At the SG4 level, CuAgGeS2Te (#1) shows an energy of mixing from Ag2GeS2Te and Cu2GeS2Te in the Imm2 structure of -1.931 meV/atom.